Crystal & Space group & Case & Method & Result \\
\hline
Nb3TaTi4 & P4/mmm & on the lattice of Nb3TaMo4 & r²SCAN & mean nearest-neighbor separation 2.784 Å; average of the 8 shortest interatomic distances from the Ti site 2.788 Å \\
GaAlAu$_{10}$Eu$_2$ & P$\bar{4}$m2, #115 & in the Ca$_2$Au$_{10}$AlGa lattice & GGA-PBEsol & mean nearest-neighbor separation 2.754 Å; average of the 12 shortest interatomic distances from the Eu site 3.187 Å \\
La2Cu3ZnSn4 & P-4m2 & +1.5% biaxial strain in the (001) plane, other dimensions held & r²SCAN & mean nearest-neighbor separation 2.786 Å; min. Cu–1NN distance 2.553 Å; longest Cu–neighbour distance in the first coordination sphere 2.700 Å \\
TaCrMo$_2$N$_4$ & P$\bar{3}$m1, #164 & in the Mo$_2$CrRuN$_4$ lattice & r²SCAN & mean nearest-neighbor separation 2.111 Å; average of the 6 shortest interatomic distances from the Ta site 2.222 Å \\